Simulation summary

* alpha-quartz SiO₂ (P3₂21), Au at an interstitial site, charge +2, spin 1/2, about C2 symmetry, nucleus: O with 2 Si at 1.64 to 1.66 Å, 2.47 Å from the atom with the most spin, mean of 2 alike: PBEsol on HSE06 geometries isotropic ¹⁷O hyperfine coupling a -25.2 MHz, axial ¹⁷O hyperfine coupling b (A∥ = a + 2b) -14.5 MHz, net spin on the atom (in its Voronoi cell) 0.088 electrons